- Ni$_3$PtFe$_2$Mn$_4$ (space group P4mm): DFT-r2SCAN (remark: doubtful: it relaxed to a cell whose proportions differ from the given one's by over 8%) bulk modulus B$_0$ 150 GPa